DFT results

rVV10 predicts that Sb substituting for Se (site 4 of 4) in Zr3S2Se4 (P3m1) (1 in 16) (remark: doubtful: the moment doesn't fit the electron count, so bands are partly filled on this k-mesh) has a net magnetic moment of the simulation cell (spin only) of 0.556 μB and a highest spin moment of any atom of 0.168 μB. Experiment gives undoped Bi2Se3 (tetradymite, R-3m) a band gap of 0.27 eV (298 K). HSE predicts that Y$_\text{Bi}$ in rhombohedral bismuth triselenide (R$\bar{3}$m) (1 out of 14) has a theoretical maximum gap around the Fermi energy of 1.159 eV and a theoretical HOMO-LUMO energy gap ΔE$_{HL}$ of 1.159 eV. r²SCAN predicts that the (100) surface of Tl5Br4I (C2/m) (13.5 Å film) has a specific surface energy of 0.2 J m⁻². PET-OMat-S (machine-learned potential) gives VNb$_2$Ta$_3$C$_6$ (C2/m) an E$_f$ of -0.6 eV per atom. GGA-PBEsol predicts that Cd$_\text{Ge}$ in Hf$_2$Ge (I4/mcm) (1 out of 8) has an average DOS within approximately ±0.4 eV of the Fermi level of 0.584 states/eV per atom. HISS gives a neutral B vacancy in SrInB2O6 (R-3) (40-atom cell) an average DOS within approximately ±0.4 eV of the Fermi level of 0.334 states/eV per atom. GGA-PBEsol predicts that the (10-10) surface of BaPdAg2 (R-3m) (8.0 Å film) (remark: doubtful: the cells may differ in a second way, such as a distortion that only some of them made, so their differences needn't come from the stated change) has a workfunction of 3.7 eV. HSE predicts that a (010)-oriented surface of SrWO$_4$ (strontium tungstate) (Cmc2$_1$) (14.5-Å-thick slab) has an EA of 4.0 eV.